{"compound": "tetragonal Pb4 Sn1 Te5", "space_group": "I4/mmm", "method": "PBEsol", "effective mass of electrons [m_0]": 0.12}
{"compound": "S1 Se1 Sn1", "system": "2D form, +0.75% biaxial strain in its plane", "method": "PET-OMat-S (machine-learned potential)", "energy difference ΔE with respect to the unstrained lattice [meV/atom]": 1.066, "mean in-plane 2D stress (positive = tensile) [N/m]": 0.550}
{"compound": "MgZn2O3", "space_group": "P3m1", "method": "r²SCAN", "formation energy per atom [eV/atom]": -2.03}
{"compound": "CsCl-type MgRh", "method": "PBE+SOC", "avg. Fermi velocity vF [10⁵ m/s]": 5.693}
{"compound": "rhombohedral Ge4 Hf1 N8 Si1", "space_group": "R3m", "method": "PBEsol", "static dielectric constant": 16.7}
{"compound": "cubic perovskite BaTiO₃", "system": "-2.4% biaxial strain in the (001) plane", "method": "PBEsol", "softest optical mode frequency at q = 0 (negative if unstable) [cm⁻¹]": -235.1}
{"compound": "monoclinic Mo1 Nb1 Si8 W2", "space_group": "P2/m", "method": "PET-MAD-S 1.6 (machine-learned potential)", "softest optical mode frequency at q = 0 (negative if unstable) [cm⁻¹]": 135.3}
{"compound": "α-Ge", "method": "MS2", "calculated band gap Eg [eV]": 0.47}
{"compound": "CdIn2S4", "space_group": "Fd-3m", "method": "optB88-vdW", "calculated lowest direct bandgap [eV]": 0.947, "expt.": "smallest direct gap 2.62 eV (spinel, 300 K, allowed transition, optical)"}
{"compound": "rhombohedral Al2 La1 Lu1 O6", "space_group": "R32", "system": "+2.4% biaxial strain in the (0001) plane", "method": "r²SCAN", "remark": "doubtful", "energy difference ΔE with respect to the unstrained lattice [meV/atom]": 17.25}
{"compound": "monoclinic ordered CuInSe₀.₅S₁.₅", "space_group": "C2", "method": "PBEsol", "bulk modulus K [GPa]": 73}
{"compound": "orthorhombic Al2 Co1 Pt1", "space_group": "Pmc2₁", "method": "PBEsol", "density [g/cm^3]": 9.490, "average nearest-neighbour interatomic distance [Å]": 2.437, "cell parameter a [Å]": 4.034, "unit-cell parameter b [Å]": 5.154, "c [Å]": 5.184, "mean Pt-site bond distance (CN = 11) [Å]": 2.638}